DFT results

compound; symmetry; theory; atomic volume predicted by a machine-learning interatomic potential [A^3/atom]; formation energy predicted by a machine-learning potential [eV/atom]; energy above competing phases from a machine-learned potential [meV/atom]
LuRhB; Pnma; the learned potential PET-MAD, at its own relaxed structure and not DFT's; 14.88; -0.695; 183